DFT results

Calculations on an O vacancy with added H near the interface of amorphous Al2O3 on β-Ga2O3(-201) (1.1 Å into the β-Ga2O3 from interface 1) with HSE (remark: one site in one model; not checked against measurements) yield a binding energy (positive if bound) relative to interstitial H 4.3 Å into the β-Ga2O3 (Fermi level at the CBM of β-Ga2O3) of 0.22 eV.